[r2SCAN+rVV10] SnReS4 (space group C2/m, no. 12): distance from rhenium to the closest atom in its first coordination shell = 2.410 angstrom, maximum first-shell bond length around rhenium = 2.440 angstrom